Calculated properties

We ran r2SCAN on FePd$_3$Cd [Cmmm, no. 65] and found that its formation enthalpy is -0.27 eV per atom.
We ran r2SCAN on Sm$_3$Re$_2$O$_9$ [P-1, no. 2] and found that its formation enthalpy is -2.87 eV per atom.
We ran HSE06 on ZnWN$_2$ [P6$_3$/mmc, no. 194] and found that its computed bandgap energy is 0.92 eV.
We ran r2SCAN on Nd$_2$Rh$_2$Al [Immm, no. 71] and found that its ρ$_{calc}$ is 8.06 g/cm³, its signed distance to the hull of all other phases (positive above) is 7 meV/atom and its density of states at the Fermi level is 0.54 per eV per atom.
We ran r2SCAN on Ti$_2$GaSi$_3$ [Pmma, no. 51] and found that its net magnetization is 0.00 Bohr magnetons per atom.
When TiV$_5$W$_3$Ag [Pmma, no. 51] is calculated with r2SCAN, the volume per atom is 14.8 A^3/atom.
We ran r2SCAN on the (100) surface of ZrSiO [P4/nmm] and found that its surface energy is 1.19 J/m².
When the (001) facet of Ti$_2$TaO$_2$N [Amm2, no. 38] is calculated with r2SCAN, the surface energy is 2.14 J/m².